Simulation summary

AM05 predicts that neutral antisite copper on the gold sublattice (next to 3 Bi, 2 Cu and 3 Sn) in Au2Cu2Sn3Bi in P3m1 (32-atom supercell) has a N(E) within ~0.4 eV of EF of 0.412 states/eV per atom. SevenNet-l3i5 (machine-learned potential) predicts that an indium-for-aluminum substitution (next to 12 Ti) in Ti8Al3 in C2/m (1/9 substitution) has a substitutional energy of 0.39 eV. PBEsol gives TaCrFe2Ir12 in Pmm2 (remark: not the ground state) a N(E) within ~0.4 eV of EF of 0.902 states/eV per atom, a spin polarization near EF of 11.20 %, a maximum atom-resolved spin moment of 2.752 Bohr magnetons and a mixing energy relative to CrFeIr6 and TaFeIr6 in the Pmma structure of 8.573 meV/atom. r2SCAN gives a neutral hydrogen vacancy defect (12-fold site) in hexagonal GdH3 in P-3c1 (24-atom supercell) (remark: doubtful) a spin polarization near EF of 62.65 %. r2SCAN gives a tin-for-bismuth substitution (site 1 of 2) in CaBiO3 in R3 (1/6 substitution) a lattice parameter a of 5.850 Å, a c of 14.77 Å, a mean distance between the dopant and its 6 nearest neighbours of 2.113 Å and a relative variation of the volume per atom of -1.458 %. r2SCAN predicts that perovskite YFeO3(1 0 0) (8.3 Å thick film) has a net magnetization of 0.85 μ_B/atom. SevenNet-l3i5 (machine-learned potential) gives neutral antisite zirconium on the copper sublattice in Zr2CuTe4 in Fd-3m (supercell size: 28 atoms, reference: pure elements) a formation enthalpy of -0.07 eV. PET-OMat-S (machine-learned potential) gives the (110) surface of Sc2MoMn in P4mm (6.4 Å film) a surface energy of 1.36 J/m^2. LDA gives an oxygen-for-nitrogen substitution in CaCo2Si2N in I4/mmm (1/5 substitution) a N(E) within ~0.4 eV of EF of 0.474 states/eV per atom. LDA gives Nb2VSe4(0 1 0) in C2/m (3.4 Å thick film) (remark: not the ground state) a N(E) within ~0.2 eV of EF of 0.824 states/eV per atom, a spin polarization near EF of 45.42 % and a maximum atom-resolved spin moment of 2.385 Bohr magnetons. PBEsol+DMFT predicts that Nb2ZnAl3 in P63/mmc has a highest long-lived on-site d-electron moment in the paramagnetic (PM) phase of 0.106 Bohr magnetons, a max. instantaneous d moment of 1.744 Bohr magnetons and a quasiparticle mass renormalisation of 1.095. PBEsol predicts that the (11-20) surface of InGaPSb in P3m1 (8.4 Å film) has an ionization potential (IP) of 4.86 eV. PET-OMat-S (machine-learned potential) predicts that MgTiNi2Bi2 in I-42d has a K0 of 87 GPa. HISS gives SrMn2F6(10-11) in P-31m (7.0 Å thick film) an electron affinity χ of 1.71 eV. r2SCAN predicts that a phosphorus-for-tellurium substitution (next to 3 Hf) in Hf2TaSe4Te2 in P3m1 (1/8 substitution) has a N(E) within ~0.4 eV of EF of 0.304 states/eV per atom. HSE06 gives a slab cut parallel to the (0001) plane of Au3Sb2 (t ≈ 8 Å, outermost Au atoms replaced with Cu) (remark: doubtful) a N(E) within ~0.2 eV of EF of 0.388 states/eV per atom.